Computed values

bromellite (BeO), F_O–F_O pair, charge 0, atom: F with 3 Be at 1.53 to 1.85 Å, part of the defect by r2SCAN (remark: leaves out electrons in basins with no nucleus) → net Bader charge on F in the ground state -0.99 e
(10-10) surface of β-Si3N4 with NH2 and NH coverages of 4.5 and 4.5 nm⁻², F atom (bonded to W; one of 6 alike) of intact adsorbed WF6, coverage 0.76 per nm² by r2SCAN on r2SCAN+rVV10 geometries (remark: a bond of the surface opens) → net Bader charge of the fluorine atom in the ground state -0.61 e, highest minus lowest initial-state F 1s core-level shift (CLS) among like atoms 0.38 eV